DFT results

| Formula | Space group | Case | Theory | Remark | Result | experimental value |
|---|---|---|---|---|---|---|
| wolframite-type GaTaO4 | P2/c | interstitial Zn atom (Zn_i) | the study of a defect (r²SCAN, against HSE06's band edges, with one trapped carrier's self-interaction removed) | - | defect formation energy at mid-gap under the most favorable growth conditions 0.40 eV; interstitial formation energy at mid-gap (elemental reference) 0.40 eV | - |
| Ba8Ag7SnTe8F8 | F222 | (011) surface | r²SCAN+rVV10 | perhaps lowered by a distortion | surface formation energy 0.6 J/m^2 | - |
| CuInSnS4 | P4_322 | - | r²SCAN+rVV10 | - | G 36 GPa; E 94 GPa | - |
| InGa7N8 | Cm | (001) surface | r²SCAN+rVV10 | from the mean of two faces 0.7 eV apart | electron affinity χ from a semilocal functional 3.87 eV; semi-local DFT ionization potential (IP) 5.75 eV | - |
| SiP | P6_3/mmc | - | r²SCAN+rVV10 | - | E_form -0.2 eV/atom | SiP (Cmc21): formation enthalpy = -62 kJ/mol, or -0.321 eV/atom (298 K, relative to white phosphorus) |
| InGaTe3 | Cc | (021) surface | r²SCAN+rVV10 | - | surface formation energy 0.5 J/m^2 | - |
| Mo4N3 | Imm2 | - | r²SCAN | - | surface energy of the most stable facet and termination 2.39 J/m^2; work function Φ for the most stable facet and termination 4.92 eV | - |
| MnPd2 | Pnma | - | r²SCAN | - | E_form -0.5 eV/atom | - |